Simulation summary

Within RPBE, the (10-10) surface plane of V2CP MAX phase is found to have an adsorption energy of intact N2 (RPBE) of -0.09 eV.